{"formula": "amorphous HfO2 between TiN(001) electrodes", "case": "Ti atom (bonded to 1 O at 1.89 Å and 6 N at 2.07 to 2.33 Å; bonded to the added O; 2.1 Å into the electrode from the electrode's outer plane) at interstitial O (3.2 Å into the electrode from the electrode's outer plane) in a stack", "xc": "PBEsol ΔSCF on r²SCAN geometries", "remark": "atoms' shifts narrowly missed their lab check; one small model of the interface; the stack has a lower, rebuilt form", "change in the same atom's Ti 2p binding energy on introducing the defect [eV]": 0.27, "initial-state contribution to the Ti 2p core-level shift relative to the same atom without the defect [eV]": 0.22, "final-state (screening) contribution to the Ti 2p binding energy shift relative to the same atom in the defect-free structure [eV]": 0.05}